Calculated properties

Q: What does HSE06@PBE give for monoclinic Bi₄PO₄I (C2/m)?
A: The calculated VBM–CBM gap is 0.8 eV.